1. chlorinated m-HfO2(-111) with 2.3 terminal Cl and 6.9 bridging Cl per nm², one impact of a neutral 25 eV Ar atom, incident along the normal, aimed at a point 0.1 Å from the middle of the widest gap between the top atoms, on a line that passes 0.14 Å from O 0.6 Å below the top and 1.89 Å from Hf 0.1 Å below the top, slab at 0 K, depths below the host's highest atom, negative above it: r2SCAN molecular dynamics (remark: the total energy wasn't well conserved; one trajectory, not a mean) PE gain (t = 39.9 fs) 11.61 eV, PE gain (t = 41.8 fs) 12.51 eV, PE gain (t = 86.1 fs) 12.90 eV, PE gain (t = 158.7 fs) 14.08 eV, PE gain (t = 221.7 fs) 11.05 eV, PE gain (t = 263.7 fs) 10.19 eV